DFT results

[SG4] Ga1 Ir4 Ti1 Zn2 (P4/mmm, no. 123), neutral Ti monovacancy, 32-atom cell, from the pure elements (remark: doubtful: it includes the strain energy of another functional's geometry): defect formation enthalpy ΔHf = 5.50 eV
[DFT (LDA)] Cs3Rb2CuSb2 (R-3m) (remark: doubtful: it includes the strain energy of another functional's geometry): formation energy per atom = -0.39 eV atom⁻¹
[DFT-PBEsol] CsCl-type YbPd, neutral Yb monovacancy, 32-atom cell, Pd-rich: defect formation enthalpy ΔHf = 1.37 eV
[DFT-r2SCAN] Au4 La1 Mg1 Zn2 (R-3m, no. 166), (10-10)-oriented surface, 3.9 Å film: electronic DOS in a window of about ±0.2 eV centered on the Fermi energy = 0.461 states/eV per atom
[BEEF-vdW] HfTi2N3 (P-1), neutral H interstitial, 24-atom cell, from the pure elements (remark: doubtful: it includes the strain energy of another functional's geometry): defect formation enthalpy ΔHf = 2.20 eV
[DFT-PBEsol] Ge2 Mg1 Sc2 (P4/mbm, no. 127): compression modulus = 86 GPa
[r2SCAN+D3(BJ)-ATM+SOC] ordered In0.375Ga0.625As (Fmm2, no. 42), neutral In monovacancy (site 1 of 2), 32-atom cell, from the pure elements (remark: doubtful: it includes the strain energy of another functional's geometry): defect formation enthalpy ΔHf = 3.56 eV
[DFT-r2SCAN] Co1 Pd7 (Fm-3m, no. 225): max. atomic spin moment ms = 2.398 Bohr magnetons
[r2SCAN+SOC] CsCl-type YbIr: mean Fermi velocity ⟨vF⟩ = 0.807 10⁵ m/s
[DFT-r2SCAN] Bi5 S8 (F-43m, no. 216), O incorporated on the S sublattice (3-fold site), 1 in 16 (remark: doubtful: the cells may differ in a second way, such as a distortion that only some of them made, so their differences needn't come from the stated change): electronic DOS in a window of about ±0.4 eV centered on the Fermi energy = 0.208 states/eV per atom
[DFT-HSE06] Al4 Cu1 Pd2 (P4/mmm, no. 123), Cd incorporated on the Al sublattice, 1 in 16 (remark: doubtful: it includes the strain energy of another functional's geometry): energy of substitution = 0.95 eV
[PET-OMat-S (machine-learned potential)] Ag4 Cd1 Ga3 Sr2 (P-4m2, no. 115): volume = 23.3 Å3/atom
[WC] Ag1 Al4 Co2 Cu1 (C222, no. 21): electronic DOS in a window of about ±0.4 eV centered on the Fermi energy = 0.177 states/eV per atom, ΔH_mix relative to CoCuAl2 (Cmme) and CoAgAl2 (Cmme) = 10.95 meV atom⁻¹
[HSE12s] Al1 Si1 Sr1 Zn2 (I4mm, no. 107), neutral Al monovacancy, 25-atom cell: electronic DOS in a window of about ±0.4 eV centered on the Fermi energy = 0.282 states/eV per atom
[WC] B3 V1 (C2/m, no. 12), Ga incorporated on the B sublattice (4-fold site), 1 in 18: electronic DOS in a window of about ±0.4 eV centered on the Fermi energy = 0.209 states/eV per atom
[SevenNet-0 (machine-learned potential)] Mo3 Rh1 (Pm-3n, no. 223): volume = 15.5 Å3/atom
[DFT-HSE06] Sc5ZrRh6 (Cmmm) (remark: doubtful: it includes the strain energy of another functional's geometry): formation energy per atom = -1.21 eV atom⁻¹
[revM06] Cs4 Hg4 K1 Rb3 Te4 (P222, no. 16): theoretical bandgap energy = 3.69 eV
[DFT-r2SCAN] Ca3 La2 (R-3m, no. 166), (11-20)-oriented surface, 3.7 Å film: surface energy per unit area = 0.70 J/m²
[HSEsol] ZnVO3 (Cmcm), (010) surface, 20.3 Å film: CBM depth below vacuum = 3.92 eV
[DFT-r2SCAN] Hf4CoP (P4/mcc), (101) surface, 4.0 Å film: work function φ = 3.72 eV
[DFT-HSE06] Cl2 Cr1 I1 (Cmcm, no. 63) (remark: not the ground state; doubtful: it includes the strain energy of another functional's geometry): formation energy per atom = -1.18 eV atom⁻¹; vs lab value: Cl2 Cr1 I1 (phase not stated): formation enthalpy = -100 kcal/mol (298 K)
[CAM-B3LYP] O8 Sc1 Ta2 Y1 (P2, no. 3) (remark: doubtful: it includes the strain energy of another functional's geometry): ΔH_mix relative to YTaO4 (P2/c) and ScTaO4 (P2/c) = 17.01 meV atom⁻¹
[DFT-r2SCAN] Fe10 Si1 (C2/m, no. 12), (100)-oriented surface, 14.9 Å film: mean NN distance = 2.428 Å, extent of the slab's atomic coordinates along the surface normal = 14.74 Å, minimum atomic pair distance r_min = 2.350 Å
[DFT-r2SCAN] Ag1 Ni1 Zn4 (C2/m, no. 12), (100)-oriented surface, 4.3 Å film: mean NN distance = 2.479 Å, extent of the slab's atomic coordinates along the surface normal = 2.721 Å, minimum atomic pair distance r_min = 2.432 Å
[MS-PBEl] WRh (P4/mmm), (110) surface, 5.8 Å film: electronic DOS in a window of about ±0.2 eV centered on the Fermi energy = 1.031 states/eV per atom
[r2SCAN0] Hg1 S1 Te3 Zn3 (P3m1, no. 156), neutral Te monovacancy (next to 3 Hg and 1 Zn), 32-atom cell: theoretical widest DOS gap near the Fermi level EF = 1.307 eV, theoretical highest occupied to lowest unoccupied eigenvalue gap = 1.307 eV
[GAM] RbPdF6, (11-20) film, about 8 Å thick (on the ordered crystal's own axes), with Br for the outermost F (remark: doubtful: the average over energy may be far from the value at the Fermi level itself, and can even change the other way): electronic DOS in a window of about ±0.2 eV centered on the Fermi energy = 0.684 states/eV per atom
[DFT-PBEsol] Co2 Cu6 Ni5 Pt3 (P1, no. 1): mass density = 12.19 g/cm3, mean NN distance = 2.498 Å, a-axis length = 4.420 Å, unit-cell parameter b = 5.168 Å, lattice parameter c = 9.054 Å, average distance from Ni to its 12 nearest neighbors = 2.547 Å
[DFT-PBEsol] Ba1 Ga2 Pt2 (P4/nmm, no. 129) (remark: without LO-TO splitting): ω_max(Γ) = 196 cm-1
[PBEsol+DMFT] Ni4 P2 Zr1 (P4_2/mnm, no. 136), W incorporated on the Zr sublattice, 1 in 4: largest lasting magnetic moment of any d shell in the paramagnetic regime = 0.075 Bohr magnetons, largest unscreened (instantaneous) d-shell local moment = 0.995 Bohr magnetons
[DFT-HSE06] stannite Cu2CdGeSe4 (I-42m, no. 121), Al incorporated on the Ge sublattice, 1 in 4 (remark: doubtful: it includes the strain energy of another functional's geometry): energy of substitution = -1.02 eV